First-principles data

HgZn4S3Te2 (space group No. 44) by HSE06 => calculated VBM–CBM gap 1.16 eV